{"formula": "CaY2Ag6", "sg": "P6/mmm", "case": "(10-10) surface, 7.0 Å film", "xc": "PBEsol", "vacuum work function [eV]": 3.88}
{"formula": "Zn2In3(100)", "sg": "P4/mbm", "case": "14.4 Å thick film", "xc": "vdW-DF3-opt2", "vacuum work function [eV]": 4.23}